Simulation summary

LaScTeO6 in P-31c by r2SCAN => valence-band hole effective mass within the ab plane 3.6 m_0, hole mass parallel to the c-axis 6.1 m_0
Na3Ce2YS6 in C2/m by r2SCAN => hole mass along the a-axis 31 m_0, b-axis hole effective mass 31 m_0
C14H12Cl2Te2 in C2/c by r2SCAN+rVV10 => hole mass parallel to the c-axis 4.0 m_0, b-axis hole effective mass 12 m_0
UH4I5 in I4 by r2SCAN+rVV10 => valence-band hole effective mass within the ab plane 4.9 m_0, hole mass parallel to the c-axis 2.0 m_0
CsOsO3N in Pnma by r2SCAN => hole mass along the a-axis 4.6 m_0, hole mass parallel to the c-axis 6.5 m_0, b-axis hole effective mass 8.5 m_0
C6H7BrClN in P-1 by r2SCAN+rVV10 => effective mass of holes in a direction inclined at 24° to [111] 1.6 m_0, effective mass of holes in a direction inclined at 34° to [10−1] 3.6 m_0, m_h* (23° from b) 9.3 m_0
C12H14Br2N2PdS in P-1 by r2SCAN+rVV10 => hole effective mass at 11° from the a* axis 19 m_0, effective mass of holes at 2° to the c-axis 34 m_0
Na3Ni2OsO6 in C2/m by r2SCAN+U => hole mass along the a-axis 3.8 m_0, b-axis hole effective mass 5.4 m_0, effective hole mass along the ab-plane normal 39 m_0